First-principles data

S at the (10-13)[1-210] symmetric tilt grain boundary in hcp Ru, substituting for Ru 0.9 Å from the boundary plane, one solute atom per 0.67 nm²
functional: r²SCAN
remark: this method missed its lab check
energy change on moving the solute from a substitutional site in bulk Ru to the segregation site: -0.42 eV